{"formula": "h-BN", "sg": "P63/mmc", "case": "interstitial Mg", "xc": "DD-RSH-CAM", "shortest Mg–N bond length, q = +2 [angstrom]": 2.23, "shortest Mg–B bond length, q = +1 [angstrom]": 2.18, "shortest Mg–B bond length, q = 0 [angstrom]": 2.12}
{"formula": "nitrided SiO2 on the (0001) and (000-1) faces of 4H-SiC", "case": "O atom (bonded to 3 Si at 1.82 to 1.86 Å; 4.2 Å from the defect's centre; 1.0 Å into the amorphous SiO2 from the interface at the Si face (0001) of 4H-SiC) at an O vacancy (charge +2; 3.0 Å into the amorphous SiO2 from the interface at the Si face (0001) of 4H-SiC) in a stack", "xc": "r2SCAN ΔSCF on HSE06 geometries", "remark": "atoms' shifts narrowly missed their lab check; one small model of the interface; not converged with the cell's size", "O 1s binding energy shift relative to the average inside the defect-free amorphous SiO2 [eV]": 1.99}
{"formula": "CrB-type YGe", "case": "axes c < a < b", "xc": "PBEsol + Boltzmann transport with electron-phonon scattering", "remark": "the same calculation in r2SCAN missed its lab check", "ρ_ph along the a axis at 295 K [μΩ-cm]": 80.1, "electrical resistivity due to phonon scattering at 295 K, current along b [μΩ-cm]": 36.9, "c-axis phonon-limited resistivity at 295 K [μΩ-cm]": 12.4, "electron-phonon resistivity ρ_e-ph at 295 K (inverse of the orientationally averaged conductivity) [μΩ-cm]": 25.0, "electron mean free path λ at 295 K, from the ρλ product and the phonon-limited resistivity [nm]": 7.89}
{"formula": "reaction TiI4* + SiH3* → TiI3* + SiH3I* on Si-terminated C49-TiSi2(021) (axes a < c < b)", "xc": "optB88-vdW//rev-vdW-DF2", "remark": "the same calculation in rev-vdW-DF2 missed its lab check; the surface itself rearranges; further bonds break past the saddle", "activation energy E_a (reference: reactants adsorbed separately) [eV]": 1.59}
{"formula": "the gas-phase dissociative ionization e⁻ + SiEt(OMe) → SiEt + OCH3⁺ (rearranged) + 2 e⁻", "xc": "r2SCAN-D4//ωB97X-D3(BJ)", "remark": "not checked against measurements", "E_th (thermochemical, 0 K) [eV]": 11.88}
{"formula": "wurtzite AlN co-doped with Mg (16.7% of cation sites) and Ti (16.7% of cation sites)", "case": "(0001) film at +1% biaxial strain, one quasi-random Al32Mg8Ti8N48 cell", "xc": "GGA-PBEsol", "remark": "not checked against measurements", "static relative permittivity ε_r normal to c at constant strain": 10.13, "κ_33 (static, fixed strain)": 13.21}
{"formula": "α-tungsten carbide", "case": "r2SCAN structure", "xc": "r2SCAN + Boltzmann transport with a constant mean free path", "remark": "this method missed its lab check", "low-field ordinary Hall constant at 295 K for a field applied along the a direction (positive if hole-like) [×10⁻¹⁰ m³/C]": 8.83, "low-field ordinary Hall coefficient R_H at 295 K for B ∥ c [×10⁻¹⁰ m³/C]": 14.3, "direction-averaged ordinary low-field Hall coefficient R_H at 295 K (negative for electrons) [×10⁻¹⁰ m³/C]": 10.7}
{"formula": "polar orthorhombic (Pca21) HfO2 with Gd on 12.5% of the cation sites, Ti on 6.25% of the cation sites and compensating vacancies on 3.12% of the O sites", "case": "stress-free, one quasi-random Hf26Gd4Ti2O62 cell, uniform polarization reversal with the polar and spacer layers swapping roles", "xc": "r²SCAN", "remark": "the same calculation in r2SCAN+rVV10 missed its lab check; the polar phase is strongly distorted; real films switch at far lower fields", "theoretical intrinsic coercivity from the steepest slope of the polarization-reversal path, forward [MV/cm]": 15.1, "homogeneous-switching coercive field from the path's steepest slope, backward [MV/cm]": 3.7}
{"formula": "a-TiO2 with a surface OH coverage of 4.1 per nm²", "case": "reaction MoCl5 → MoCl4* + Cl* at a full inhibitor layer of ethanol (bound by EtOH + OH* → C2H5O* + H2O; 4.1 per nm²), less one molecule per cell,, 1.46 nm² cell", "xc": "HSE06-D3(BJ)//r2SCAN+rVV10", "remark": "not checked against measurements; from a constrained structure, not a true saddle; one patch of a glass that a learned potential made; the constraint may raise the top", "E_TS relative to the separated reactants [eV]": -1.48, "activation energy from the adsorbed state [eV]": 0.09, "E_TS(inhibited) − E_TS(uninhibited), each at its best site [eV]": 0.09}
{"formula": "CHNC(ads) on Ir(111)", "xc": "r2SCAN+rVV10//rev-vdW-DF2", "remark": "the same calculation in rev-vdW-DF2 missed its lab check", "formation energy (gas-phase references: CH4, NH3, H2) [eV]": 3.73}
{"formula": "amorphous indium zinc oxide with an atomic In:Zn ratio of 1:2", "case": "In atom (neighbours O at 2.12, 2.17, 2.18, 2.19 and 2.20 Å; nearest metal Zn at 2.87 Å; 2.19 Å from the defect) at an O vacancy (charge +1; the missing O was bonded to 3 In and 2 Zn; nearest metals Zn at 1.8 Å, In at 2.2 Å, In at 2.4 Å, Zn at 2.5 Å and In at 2.7 Å)", "xc": "HSE06 on r2SCAN geometries", "remark": "a learned potential made the glass; it may ionize in a larger cell; this form is never the stable one in HSE06", "N_s↑ − N_s↓ in the atom's PAW sphere [electrons]": 0.042, "p-orbital spin population in the atom's PAW sphere [electrons]": 0.036, "on-site d spin population (PAW sphere) [electrons]": 0.011}
{"formula": "amorphous indium gallium zinc oxide with an atomic ratio of In:Ga:Zn = 1:2:1", "case": "O atom (bonded to 3 Ga; 2.62 Å from the defect) at interstitial H (charge +1; as a hydroxyl; nearest metals Ga at 2.4 Å, Ga at 2.4 Å, Zn at 2.4 Å, Ga at 2.7 Å and Zn at 2.8 Å)", "xc": "r²SCAN", "remark": "such values missed their lab check; a learned potential made the glass", "electric quadrupole coupling constant C_Q of the O-17 nucleus [MHz]": 4.44, "quadrupole asymmetry parameter η": 0.58}
{"formula": "first transition state in the aqueous oxidation of the Si-Si bond of SiH(SiH3)2-SiH3 (a cluster model of silicon) by H2O2", "case": "3 further explicit waters, etchant at 1 mol/L, multistep oxidation; at this point: Si-O forms and 2 H transfers", "xc": "ωB97M-V/SMD//B3LYP-D4", "bond order (Wiberg) of the Si–Si linkage to the departing fragment": 0.94, "charge of the central Si in Knizia's intrinsic atomic orbital scheme [e]": -0.03, "partial charge on the leaving silicon from intrinsic atomic orbital analysis [e]": 0.50}
{"formula": "amorphous HfO2 surface at a coverage of 6.7 OH per nm²", "case": "C atom (bonded to 2 H, C and Al; one of 3 alike) of intact adsorbed AlEt3, coverage 0.84 per nm²", "xc": "r2SCAN ΔSCF on r2SCAN+rVV10 geometries", "remark": "not checked against measurements; one small patch, and a learned potential made the glass", "ΔBE(C 1s) vs. C bonded to 2 H, C and Al in AlEt3(g) [eV]": -1.91, "initial-state part of the C 1s shift (relative to C bonded to 2 H, C and Al in gaseous AlEt3) [eV]": -1.00, "final-state (screening) part of the C 1s shift (relative to C bonded to 2 H, C and Al in gaseous AlEt3) [eV]": -0.91}
{"formula": "D022 Pd3Ta", "case": "(001) top surface, current in that plane and perpendicular to [100], single crystal with fully diffuse surfaces", "xc": "r2SCAN + a Boltzmann size-effect model", "remark": "not checked against measurements; its bulk resistivity comes from a calculation that missed its lab check", "ρ(295 K) of a square wire, w = h = 5 nm [μΩ-cm]": 27.9, "ρ(295 K) of a square wire, w = h = 10 nm [μΩ-cm]": 19.1, "ρ(295 K) of a square wire, w = h = 20 nm [μΩ-cm]": 14.2}
{"formula": "silicon nitride (Si3N4)", "case": "lattice N atom given an initial recoil energy, β-Si3N4 structure, off the threefold axes, bonded to 3 Si, 182-atom cell at 0 K, kicked about 3° off [10-10], 74° from pointing at a bonded neighbour, on a line that passes 0.2 Å from the N atom 4.2 Å ahead, one trajectory after a recoil of 20.6 eV", "xc": "PBEsol on r2SCAN geometries", "remark": "not checked against measurements", "trajectory's peak potential energy above that of the defect-free crystal [eV]": 16.19}
{"formula": "third transition state in the aqueous cleavage of the Si-O bond of Si(OH)3-OSiH3 (a cluster model of SiO2) by NH2OH (by its O)", "case": "3 further explicit waters, etchant at 1 mol/L, associative path; at this point: Si-O breaks", "xc": "ωB97M-V/SMD//B3LYP-D4", "Wiberg index of the scissile Si–O bond to the leaving group": 0.22, "charge of the central Si in Knizia's intrinsic atomic orbital scheme [e]": 1.90, "partial charge on the leaving oxygen from intrinsic atomic orbital analysis [e]": -0.87}
{"formula": "Al adatom on free-standing 1H-WSe2 monolayer with a WSe_6 vacancy, one W removed with all six nearest Se", "case": "where it lands", "xc": "r2SCAN+rVV10", "q_Bader(Al) [e]": 0.55, "Hirshfeld magnetic moment of Al [μB]": 0.01, "total magnetic moment [μB]": 3, "nearest-neighbor Al–W distance [angstrom]": 3.02}
{"formula": "Ni on Mo's site in free-standing monolayer 2H-MoSe2", "xc": "r2SCAN+rVV10 + spin-orbit coupling", "remark": "its spin or shape changed in this method; such values missed their lab check", "ε(+1/0) − E_v [eV]": 0.00, "donor ionization energy (+1/0) [eV]": 1.47, "CTL (+1/0) w.r.t. vacuum [eV]": -5.48, "acceptor ionization energy (0/−1) [eV]": 0.99, "E_c − ε(0/−1) [eV]": 0.47, "CTL (0/-1) w.r.t. vacuum [eV]": -4.49}
{"formula": "a-Al2O3 with a surface OH coverage of 7.2 per nm²", "case": "MoCl5 adsorbed on a full inhibitor layer of butyltrihydroxysilane (bound by Si(nBu)(OH)3 + OH* → SiC4H11O3* + H2O; 3.6 per nm²), less one molecule per cell,, 1.11 nm² cell", "xc": "transition-state theory on rev-vdW-DF2//r2SCAN+rVV10", "remark": "not checked against measurements; one patch of a glass that a learned potential made; the reference layer relaxed to a lower form; the slab has a lower form; with estimated vibrations", "molecular desorption activation energy from the local Arrhenius slope at 400 °C [eV]": 1.06, "log10 k_des (k_des in s⁻¹) for desorption of the intact molecule at 250 °C": 6.8, "log10 k_des (k_des in s⁻¹) for desorption of the intact molecule at 400 °C": 9.1, "log10 k_des (k_des in s⁻¹) for desorption of the intact molecule at 550 °C": 10.6}
{"formula": "gas-phase reaction CoEt(CO)4 → Co(CO)4 + Et", "xc": "a collision-limit estimate on ωB97M(2)//PBE0-D3(BJ)", "remark": "not checked against measurements; far from the other functionals", "upper-bound log10 k(p→∞) at 200 °C, with k in s⁻¹": -4.9, "upper-bound log10 k(p→∞) at 300 °C, with k in s⁻¹": -0.5, "upper-bound log10 k(p→∞) at 400 °C, with k in s⁻¹": 2.5}
{"formula": "wurtzite AlN with Nd on 8.33% of the cation sites", "case": "stress-free, one quasi-random Al44Nd4N48 cell", "xc": "GGA-PBEsol", "remark": "the same calculation in r2SCAN+rVV10 missed its lab check", "kt² [%]": 7.9}
{"formula": "[Pd(C6H4N3)(H2O)3]⁺ cation in water", "case": "square planar, singlet, ligand bound by 1 ring N; ligand, in any protonation state: benzotriazole", "xc": "ωB97M-V/SMD//B3LYP-D4 with no outer waters", "HOMO energy [eV]": -8.774, "lowest virtual orbital energy ε_L (possibly a diffuse state) [eV]": -0.512, "ΔE_solv (continuum model) [kJ mol⁻¹]": -306.9, "dipole moment about the center of mass [D]": 12.78}
{"formula": "Pt(MeCp)Me3 adsorbed on bare NiSi(010), in the setting Pnma, whose b is the shortest axis", "case": "coverage 0.89 per nm², intact", "xc": "r2SCAN+rVV10", "remark": "partly dissociated, with a bond stretched by over 18%; the thin slab distorts; the surface is metastable, as it has a lower form; at best metastable, as a reacted form is lower in r2SCAN+rVV10", "q_ads (Bader, net) [e]": -0.54, "work function shift upon adsorption [eV]": -0.71}
{"formula": "Mn on the Ru site at the Σ3 (112)[1-10] symmetric tilt grain boundary of CsCl-type RuAl", "case": "2.29 solute atoms per nm²", "xc": "LDA + Landauer transport", "remark": "the same calculation in r2SCAN missed its lab check on pure metals' clean boundaries; what a magnetic solute adds depends strongly on the functional; may not be converged", "solute contribution to the specific grain boundary resistance [fΩ m²]": 0.285, "specific resistance [fΩ m²]": 0.904, "mean electron reflectivity [%]": 55.3, "Landauer–Büttiker conductance per unit area [×10¹⁵ S/m²]": 0.6118}
{"formula": "boron carbide (B4C)", "sg": "Cm", "case": "interstitial Mo atom, with the pure elements as reservoirs", "xc": "HSE06", "remark": "a lower state may be missing; a hybrid suits this metal reservoir poorly; not checked against measurements", "defect formation energy with E_F halfway between the VBM and CBM [eV]": 6.79, "q minimizing the formation energy E_f(q) at E_F = E_g/2 above the VBM [e]": 0.00, "energy of formation for net charge +2 with the electron chemical potential at the VBM [eV]": 4.11, "energy of formation for net charge +1 with the electron chemical potential at the VBM [eV]": 5.35, "energy of formation for net charge 0 with the electron chemical potential at the VBM [eV]": 6.79, "energy of formation for net charge -1 with the electron chemical potential at the VBM [eV]": 9.45}
{"formula": "CsCl-type RuAl(110) / 4 atomic planes of rock-salt TiN(001) / CsCl-type RuAl(110) junction", "case": "listed from the bottom up, matched at 7:10:7 surface cells, strained by up to 0.9%, each crystal's close-packed rows turned from the last one's by 9° then 9°", "xc": "LAK + Landauer transport", "remark": "the same calculation in r2SCAN missed its lab check on sharp joins of pure metals; an idealized interface; a lower structure may exist", "specific resistance [fΩ m²]": 4.96, "mean electron reflectivity [%]": 87.0, "Landauer–Büttiker conductance per unit area [×10¹⁵ S/m²]": 0.1755}
{"formula": "H-passivated Si0.5Ge0.5(100)-2×1 (one H on every dimer atom) after an uptake of 3.3 HCl/nm²", "case": "recoil ejection of GeH2 from the surface, kick along the outward normal to the group GeH2 as a whole, which has 2 Ge-Ge bonds to the surface and whose Ge lies 3.37 Å below the highest atom, 1.22 nm² cell at 0 K, one trajectory after a recoil of 5.147 eV", "xc": "r2SCAN molecular dynamics", "strongest force attracting the GeH2 species back towards the surface [eV/Å]": 3.28, "GeH2 height relative to its initial position at maximum force [angstrom]": 0.910, "emission angle θ with respect to the surface normal as the GeH2 comes clear [degrees]": 14, "E_trans,∥(GeH2) on clearing the surface [eV]": 0.02, "internal kinetic energy of GeH2 at the moment of escape [eV]": 0.07, "kinetic energy E_k of the slab as the GeH2 comes free of the surface [eV]": 1.04}
{"formula": "gaseous ZrHCl3", "case": "name: trichlorohydridozirconium", "xc": "r2SCAN-D4//ωB97X-D3(BJ)", "remark": "not checked against measurements", "vertical ionisation energy (VIE) [eV]": 11.05, "IP_ad (cation rearranges during geometry optimization) [eV]": 9.86, "vertical electron affinity (VEA) [eV]": 0.92, "adiabatic electron affinity EA_ad [eV]": 1.42, "E(neutral) − E(anion) at the anion's equilibrium geometry [eV]": 1.87}
{"formula": "wurtzite AlN with Li on 2.08% of the cation sites and Ti on 4.17% of the cation sites", "case": "stress-free, one quasi-random Al45Ti2LiN48 cell", "xc": "r²SCAN", "remark": "the same calculation in HSE06 missed its lab check", "calculated electronic band gap (counting any defect levels) [eV]": 2.62}
{"formula": "gaseous In(nacnac)", "case": "nacnac: N,N'-dimethyl-2,4-pentanediiminato", "xc": "PBE0-D3(BJ)", "distance from the central In to the ligand N atom [angstrom]": 2.258, "intrinsic atomic orbital partial charge on the central indium [e]": 0.31, "Q_Bader of the central In [e]": 0.62}
{"formula": "Ga dangling bond (backed by two Sb and one O) with added H near the interface of Al2O3 on Ga-terminated GaSb(001)", "case": "0.0 Å into the GaSb from interface 1, the upper cation-terminated (001) face of GaSb against Al2O3", "xc": "HISS", "remark": "one site in one model; a lower structure may be missing; not checked against measurements", "ΔE(passivation) with H2 molecules as the source or sink of atoms, for ε_F at midgap in GaSb (negative values exothermic) [eV]": -0.56}